## Cu2GaBS4 (space group #121)
r2SCAN results
net spin moment: 0.00 μB/atom

## Rb2BaTa2O7 (space group #139)
r2SCAN results
net spin moment: 0.00 μB/atom

## NaMn2As2 (space group #129)
r2SCAN results
net spin moment: 0.00 μB/atom

## YNi2Si (space group #194)
r2SCAN results
atomic volume: 15.8 Å^3/atom

## Li2FeBO4 (space group #24)
r2SCAN+U results
maximum local magnetic moment: 3.75 Bohr magnetons
μ0M: 0.00 T
energy by which FM order is favored over the best competing order: -21 meV per magnetic atom

## BaCoTeO6 (space group #149), double counting: following, kelvin: 600
PBEsol+DMFT at 600 K, paramagnetic results
PM-phase electronic gap within DMFT: 0.7 eV
largest long-time local moment (z component, paramagnetic DMFT): 1.0 Bohr magnetons
largest unscreened (instantaneous) local moment along one axis within DMFT: 1.55 Bohr magnetons

## TiPt2 (space group #181)
PBE results
calculated VBM–CBM gap: 0.00 eV

## USbN (space group #129)
PBEsol results
f → unoccupied band transition energy within Hubbard-I: 3.9 eV